OH⁻ cleavage of the Si-O bond in SiH2(GeH3)-OH, a cluster model of SiGe, in aqueous solution, 3 further explicit waters, etchant at 1 mol/L, associative path by LC-ωPBE-D3(BJ)/SMD//B3LYP-D4 (remark: this method missed its lab check) → ΔG‡ at 25 °C (maximum rise in G from the reactants or any prior minimum) 59.1 kJ mol⁻¹, decadic logarithm of the Eyring–Polanyi rate per bond in s⁻¹ at 25 °C with etchant at 1 mol dm⁻³ 2.4
Si_2O≡Si dangling bond near the Si(001)/HfSiO4 interface, 0.6 Å into the Si from interface 2, the lower (001) face of Si against HfSiO4, total charge 0, reaction: Si-H → bare Si + H on a nearby anion by HISS + transition-state theory with a kT/h prefactor (remark: one path at one site in one model; the same calculation in HSE06 missed its lab check) → log10 of the ZPE-corrected forward rate constant in s⁻¹ at 125 °C -21.2, log10 of the ZPE-corrected forward rate constant in s⁻¹ at 400 °C -7.0, log10 of the backward rate constant in s⁻¹, including ZPE correction, at 125 °C 5.4, log10 of the backward rate constant in s⁻¹, including ZPE correction, at 400 °C 8.7
amorphous In-Ga-Zn oxide (In:Ga:Zn = 1:3:6), O atom (bonded to 1 In, 1 Ga and 1 Zn at 1.89 to 2.07 Å), defect-free, quenched sample 5 by r2SCAN with semicore states (remark: such values missed their lab check; a learned potential made the glass) → ¹⁷O quadrupole coupling constant (C_Q) 3.89 MHz
a-In–Ga–Zn–O with cation ratio In:Ga:Zn = 3:1:2, O atom (bonded to 2 In and 1 Zn; 3.04 Å from the defect) at an O vacancy (charge +2; the missing O was bonded to 2 In, 1 Ga and 1 Zn; nearest metals In at 1.9 Å, Ga at 2.0 Å, In at 2.6 Å, In at 2.9 Å and Zn at 3.2 Å) by LAK on r2SCAN geometries (remark: such values missed their lab check; a learned potential made the glass; includes a lasting rearrangement of the glass) → ¹⁷O quadrupole coupling constant (C_Q) 3.98 MHz
Sn-substituted Pca2₁ HfO2, 6.25% of cation sites, (111) film at 0% biaxial strain, one quasi-random Hf30Sn2O64 cell, uniform polarization reversal through the tetragonal structure by r2SCAN+rVV10 (remark: this method missed its lab check; real films switch at far lower fields) → intrinsic coercive field for forward switching, from the steepest slope of the energy path 21.0 MV/cm, theoretical intrinsic coercivity from the steepest slope of the polarization-reversal path, backward 20.4 MV/cm
Ni3Si [Pm-3m], Y migration by the vacancy mechanism, on Ni's site, paired with a vacancy of Ni by PBEsol on r2SCAN geometries (remark: the same calculation in r2SCAN missed its lab check) → activation energy of diffusion at a fixed vacancy concentration 0.59 eV
clean (110) facet of GaP, etch step *PH2 + *PH → *P + PH3(g) (PH3 forming from PH2 and a neighbouring PH; once the site has reacted with 3 HF), 1.25 nm² cell by RPBE//r2SCAN+rVV10 (remark: not checked against measurements; a better way to the gas may need less; the product's form varies between like surfaces) → desorption energy of the gas-phase product 0.69 eV
amorphous In-Ga oxide (In:Ga = 1:5), O atom (bonded to 3 Ga; 2.91 Å from the defect) at an O vacancy holding two H (charge +2; as one H on metal and a hydroxyl; the missing O was bonded to 3 Ga; nearest metals Ga at 1.9 Å, Ga at 1.9 Å, Ga at 3.1 Å, Ga at 3.8 Å and Ga at 3.9 Å) by r²SCAN (remark: such values missed their lab check; a learned potential made the glass) → ¹⁷O quadrupole coupling constant (C_Q) 7.23 MHz, η (EFG) 0.62
interstitial-type O defect near the boundary of non-crystalline HfO2 on non-crystalline Al2O3, 1.7 Å into the amorphous Al2O3 from interface 1, bonded to 2 Al + 1 Hf at charge +2, bonded to 3 Al at charge -2, Fermi level at the VBM of amorphous HfO2, against O2 molecules by HISS (remark: one site in one model; includes a wider rearrangement of the stack; its depth differs with its charge; not checked against measurements) → defect formation energy in charge state -2 6.06 eV
the reaction Ti(N(CH3)2)4* → Ti(CH3NCH2)(N(CH3)2)3* + H* on Si-terminated C54-TiSi2(111) precovered with 8.8 Cl per nm², 1.82 nm² cell by r2SCAN+rVV10//rev-vdW-DF2 (remark: the same calculation in rev-vdW-DF2 missed its lab check on clean surfaces' barriers; the layer has a lower arrangement that the search missed; the surface itself rearranges; the layer rearranges into a higher form than its reference, and a lower one may exist; may include a further rebuilding of the surface) → apparent activation energy relative to the gas-phase reactant 0.58 eV
α-PdCl2(110), reaction PdI* + Cl* → Pd vacancy + PdClI(g) at a top Pd atom (originally bonded to 4 Cl), 1.55 nm² cell by r2SCAN+rVV10 (remark: not checked against measurements; another spin state is close in energy) → desorption energy of the volatile etch product 5.24 eV
a single Ge adatom on Ge(100)-(2×1), with one H on each dimer atom by r2SCAN+rVV10 → minimum adatom–Ge distance at the TS of the lowest-barrier hop 2.34 Å, z_TS − z_top(clean) for the lowest-barrier hop -0.36 Å, net atomic charge from Bader analysis at the saddle of the easiest hop 0.12 e, adatom spin moment magnitude (Hirshfeld) at the lowest-barrier hopping saddle point 0.00 μ_B
4H-SiC [P63mc], C on Si's site next to F on C's site, on the hexagonal site of Si and the quasi-cubic site of C, net spin 1 μB at charge 0 and 0 μB at charge -1 by DD-r2SCAN (remark: such barriers missed their lab check, and real ones can be far lower) → classical barrier to electron trapping by the defect in charge state 0, from configuration-coordinate curves 0.00 eV, Marcus barrier for conduction-band electron capture by the 0 charge state 0.02 eV
wurtzite aluminum nitride, Sc–B defect pair (Sc_Al–B_Al), charge -1, spin 1/2, about C1 symmetry, nucleus: Al with 4 N at 1.88 to 1.90 Å, 5.31 Å from the atom with the most spin by HSE (remark: the sign means little, as η is near 1) → aluminum-27 nuclear quadrupole coupling eQV_zz/h 2.12 MHz, quadrupole asymmetry parameter 0.95
gaseous TaCl4(NHMe), name: tetrachloro(methylamido)tantalum by G0W0@ωB97X-D3(BJ)//ωB97X-D3(BJ) (remark: not checked against measurements) → binding energy of occupied level 1, counted from the highest, with levels of like energy grouped 10.4 eV, binding energy of occupied level 2, counted from the highest, with levels of like energy grouped 11.1 eV, binding energy of occupied level 3, counted from the highest, with levels of like energy grouped 11.3 eV, binding energy of occupied level 4, counted from the highest, with levels of like energy grouped 11.6 eV, binding energy of occupied level 5, counted from the highest, with levels of like energy grouped 12.2 eV, binding energy of occupied level 6, counted from the highest, with levels of like energy grouped 12.5 eV
gas-phase silylation Ir(acac)(CO)2 + Si2Cl6 → Ir(SiCl3)(CO)2 + SiCl3OC(CH3)(CHC(CH3)(O)), acac: acetylacetonate by PBE0-D3(BJ)//ωB97X-D3(BJ) (remark: not checked against measurements; part of the path wasn't followed, so the barrier may be higher) → enthalpy barrier at 298 K with respect to the free reactants on the singlet potential energy surface 133.4 kJ mol⁻¹
Ga2O3 (amorphous), Ga atom (bonded to 4 O; 3.55 Å from the defect) at an O vacancy (charge 0; the missing O was bonded to 3 Ga; nearest metals Ga at 1.4 Å, Ga at 1.7 Å, Ga at 2.3 Å, Ga at 3.3 Å and Ga at 3.4 Å) by r²SCAN (remark: not checked against measurements; a learned potential made the glass; includes a lasting rearrangement of the glass; with the core hole its sign may differ) → Ga 1s XPS binding energy shift (initial-state approximation) referenced to the mean of all Ga sites in the defect-free film 0.14 eV, ΔE_B(Ga 1s, initial state) with respect to the same site in the defect-free cell -0.28 eV
aqueous oxidation of the Si-H bond of SiH3-H by H2O2 with F⁻, 3 further explicit waters, etchant at 1 mol/L, its parts already together, multistep oxidation by LC-ωPBE-D3(BJ)/SMD//B3LYP-D4 (remark: this method missed its lab check) → G_rel of the reactant complex (RC) at 25 °C, with the infinitely separated reactants set to zero 18.0 kJ mol⁻¹, ΔG_TS1 vs. isolated reactants (Si–O bond making plus 2 H transfers, T = 25 °C) 75.0 kJ mol⁻¹, free energy of the adduct intermediate relative to the isolated reactants at 25 °C 76.8 kJ mol⁻¹, Gibbs free energy of TS2 (H–O formation, Si–H and O–O cleavage, H transfer) relative to the separated reactants at 25 °C 141.2 kJ mol⁻¹, Gibbs free energy of the product complex relative to the separated reactants at 25 °C -404.2 kJ mol⁻¹
amorphous In-Ga oxide (In:Ga = 3:1), O atom (bonded to 2 In and 1 Ga; 2.80 Å from the defect) at interstitial H (charge -1; as H on metal; nearest metals Ga at 1.7 Å, In at 2.3 Å, Ga at 2.9 Å, Ga at 3.2 Å and In at 3.3 Å) by HSE06 on r2SCAN geometries (remark: such values missed their lab check; a learned potential made the glass; usually not the lowest form at this charge) → ¹⁷O quadrupole coupling constant (C_Q) 5.91 MHz
amorphous phase of Hf2Si2O5N2, one H2O molecule, at one cell's lowest site, centred 2.15 Å from the nearest atom of the undisturbed glass, closest contact H to O 1.29 Å, at rest by r2SCAN+rVV10 (remark: a learned potential made the glass; for the intact gas, which may also react with the glass) → harmonic wavenumber ν̃ of the highest-frequency guest mode in a rigid glass matrix 3260 cm-1, 2nd highest guest harmonic frequency in the frozen-host approximation 1980 cm-1, 3rd largest harmonic wavenumber of the guest species with the host immobilized 1590 cm-1, 4th highest harmonic frequency of the guest (host atoms fixed) 1130 cm-1, 5th highest harmonic frequency of the guest (host atoms fixed) 960 cm-1, 6th highest harmonic frequency of the guest (host atoms fixed) 680 cm-1
GaN (P63mc) with Ti on 2.78% of the Ga sites (1.2×10²¹ cm⁻³), periodic array of neutral dopants, at the undoped r2SCAN lattice, site symmetry m, no spin-orbit coupling by LAK on r2SCAN geometries (remark: not checked against measurements; another form is close in energy, and other methods may prefer it; dopant states pin the Fermi level, so the carrier count is an estimate) → mean energy of the lowest Ti d majority-channel level in the conduction band above the VB edge 3.03 eV, bottom of the lowest-lying majority-spin titanium d band in the conduction band above the valence-band edge 3.00 eV, majority-spin lowest Ti d band top in the conduction band, referenced to the valence band maximum 3.09 eV, occupied fraction of the lowest Ti d-derived majority-spin level inside the conduction band 94 %, Ti weight of the lowest majority-spin Ti d level in the conduction band 84 %
ordered In0.25Al0.75P [P-43m, No. 215], Au dopant on an In site, an ordered alloy by HSE → Au–P nearest-neighbour bond length for charge -2 2.44 Å, displacement of Au from the lattice site in charge state -2 0.01 Å
zero-bias junction of w-Al0.67Sc0.33N(0001) with Ti-terminated TiN(111) on both sides, 8 cation planes thick, ordered alloy with zigzag chains of the rarer cation, rock-salt TiN strained to fit the film, abrupt single-domain model, polarized from bottom to top, with one N vacancy in the layer of cation plane 6 from the bottom, one per 55 Å², neutral cell, planes counted from the interface that the polarization points away from by r2SCAN+rVV10 (remark: not checked against measurements; the electrode is strained by up to 5.6%) → ΔE_band relative to E_F at cation plane no. 7 (defective − defect-free) -0.50 eV, ΔE_band relative to E_F at cation plane no. 8 (defective − defect-free) -0.24 eV
ordered Hf0.5Zr0.5O2 [Pc, No. 7], W–F defect pair (W_Hf–F_O), polar orthorhombic phase, Hf and Zr in alternate (001) planes, charge -1, spin 1, on the O site with 2 Hf and 1 Zr at a mean 2.11 Å, about C1 symmetry, nucleus: Zr with 7 O at 2.04 to 2.28 Å, 3.39 Å from the atom with the most spin by r2SCAN on HSE06 geometries → atomic spin population (Voronoi partitioning) 0.012 electrons